DFT results

bare Mo(110) versus dried amorphous SiO2, with strained, exposed Si and 1.4 free OH per nm², initial uptake of MoOCl4 with no inhibitor, precursor at 10 Pa | transition-state theory on rev-vdW-DF2//r2SCAN+rVV10 (no better than guessing on published processes) (remark: this method missed its lab check on sticking probabilities; first steps on ideal surfaces, not a film's selectivity; one patch of a glass that a learned potential made; the limits are for a further step that takes 1 s or no time; the slab has a lower form; this approach missed its lab check on selectivity; uptake on Mo(110) may be too high; uptake on dried SiO2 may be too high) | lower limit of log10 of the uptake rate on Mo(110) over that on dried SiO2 (550 °C) 0.0 | upper limit of log10 of the uptake rate on Mo(110) over that on dried SiO2 (550 °C) 1.2